Calculated properties

According to r2SCAN+rVV10, the band of the antisymmetric Ge-H stretch of GeH3 bonded to Si (2 modes per cell) at the reacting site after the step GeH4(g) → GeH3* + H* (at the two atoms of one dimer (bare Si and bare Si)) on bare Si(001)-2×1 (A_cell = 2.4 nm²) (remark: the product may have lower forms) has an intensity-weighted band center in the harmonic approximation of 2139 1/cm, an anharmonic vibrational frequency in the Morse approximation of 2062 1/cm and a vibrational wavenumber in the harmonic approximation with hydrogen exchanged for deuterium of 1525 1/cm. According to r2SCAN+rVV10, the band of the bend of CH bonded to two C and Hf (mixed with the C-C stretch of CH bonded to two C and Hf; the highest in wavenumber of 5 such; 2 modes per cell) at the reacting site before the step O-Hf(C5H5)(NMe2)2* → O-HfH(C5H5)(NMe2)* + MeN=CH2 (earlier: HfCp(NMe2)3 binds at O-H and loses NMe2 as HNMe2) on α-cristobalite SiO2(101) slab bearing 4.9 single silanols (≡Si-OH) per square nanometer of surface (A_cell = 1.6 nm²) (remark: such values missed their lab check in r2SCAN+rVV10) has an intensity-weighted band center in the harmonic approximation of 1466 1/cm and a vibrational wavenumber in the harmonic approximation with hydrogen exchanged for deuterium of 1349 1/cm.